DFT results

Task: estimate the PBEsol result for Al2Ga2N3As (space group P3m1).
Answer: volume per atom 13.4 Å³/atom